PBEsol predicts that a 3-atom cluster of iron on an α-cristobalite SiO<sub>2</sub>(101) slab terminated with 4.9 single silanols nm⁻² (most favorable adsorption geometry found, cluster unreacted with the surface) (remark: the same calculation in r2SCAN+rVV10 missed its lab check; rests on an intact structure that is metastable against reacting with the surface) has a binding energy per atom relative to isolated adatoms (positive = bound) of 1.66 eV, an E<sub>form</sub> per atom (vs. bulk metal) of 3.23 eV and an average binding energy per atom of the supported cluster, free-atom reference (positive = bound) of 2.43 eV.
PBEsol predicts that the clean GaAs(110) surface with an adsorbed Re_2 cluster (most favorable adsorption geometry found, cluster unreacted with the surface) (remark: the same calculation in r2SCAN+rVV10 missed its lab check; may include a change of the surface itself; an atom lies within the surface; rests on an intact structure that is metastable against reacting with the surface; the flat form isn't level) has a binding energy per atom relative to isolated adatoms (positive = bound) of 0.74 eV, a reaction energy for cluster(N) → cluster(N−1) + isolated adatom, all adsorbed of 1.48 eV, an E<sub>form</sub> per atom (vs. bulk metal) of 3.40 eV and an average binding energy per atom of the supported cluster, free-atom reference (positive = bound) of 5.39 eV.
PBEsol predicts that a 6-atom In cluster on bare β-Si3N4(0001) (lowest form found, unreacted with the surface) (remark: the same calculation in r2SCAN+rVV10 missed its lab check; the surface is metastable, as it has a lower form) has a binding energy per atom relative to isolated adatoms (positive = bound) of 0.47 eV, a reaction energy for cluster(N) → cluster(N−1) + isolated adatom, all adsorbed of 1.08 eV, an average binding energy per atom of the supported cluster, free-atom reference (positive = bound) of 3.44 eV, an energy required to break up into separate 4- and 2-atom clusters on the surface of 0.82 eV and an energy required to break up into separate 3- and 3-atom clusters on the surface of 1.92 eV.
rev-vdW-DF2 predicts that 5-atom Sn cluster on H-covered Si(100)-(2×1), each dimer atom bearing one H (most favorable adsorption geometry found, cluster unreacted with the surface) (remark: the same calculation in r2SCAN+rVV10 missed its lab check; the intact adatom is only metastable; rests on an intact structure that is metastable against reacting with the surface) has a binding energy per atom relative to isolated adatoms (positive = bound) of 1.44 eV and a reaction energy for cluster(N) → cluster(N−1) + isolated adatom, all adsorbed of 1.99 eV.
RPBE gives iron cluster containing 3 atoms, supported on cobalt(0001) (most favorable adsorption geometry found, cluster unreacted with the surface) (remark: the same calculation in r2SCAN+rVV10 missed its lab check) a binding energy per atom relative to isolated adatoms (positive = bound) of 0.19 eV, a reaction energy for cluster(N) → cluster(N−1) + isolated adatom, all adsorbed of 0.42 eV, an E<sub>form</sub> per atom (vs. bulk metal) of 0.65 eV and an average binding energy per atom of the supported cluster, free-atom reference (positive = bound) of 3.62 eV.
PBEsol gives Mg_3 on NH-terminated TiN(111), NH filling every site of the next N layer (most favorable adsorption geometry found, cluster unreacted with the surface) (remark: the same calculation in r2SCAN+rVV10 missed its lab check; an idealized termination) a binding energy per atom relative to isolated adatoms (positive = bound) of 0.11 eV, a reaction energy for cluster(N) → cluster(N−1) + isolated adatom, all adsorbed of 0.16 eV, an E<sub>form</sub> per atom (vs. bulk metal) of 0.00 eV and an average binding energy per atom of the supported cluster, free-atom reference (positive = bound) of 1.72 eV.
r2SCAN+rVV10 predicts that a 2-atom Ag cluster on hydroxylated monoclinic HfO2(-111), with 2.3 terminal OH and 2.3 bridging OH per nm² (lowest form found, unreacted with the surface) (remark: this method missed its lab check) has a binding energy per atom relative to isolated adatoms (positive = bound) of 0.92 eV, a reaction energy for cluster(N) → cluster(N−1) + isolated adatom, all adsorbed of 1.83 eV, an E<sub>form</sub> per atom (vs. bulk metal) of 1.38 eV and an average binding energy per atom of the supported cluster, free-atom reference (positive = bound) of 1.79 eV.
r2SCAN+rVV10 gives the clean TiC(100) surface with an adsorbed Nb_4 cluster (most favorable adsorption geometry found, cluster unreacted with the surface) (remark: this method missed its lab check) a binding energy per atom relative to isolated adatoms (positive = bound) of 1.01 eV, an E<sub>form</sub> per atom (vs. bulk metal) of 1.21 eV, an average binding energy per atom of the supported cluster, free-atom reference (positive = bound) of 5.55 eV and an energy required to break up into separate 2- and 2-atom clusters on the surface of 2.52 eV.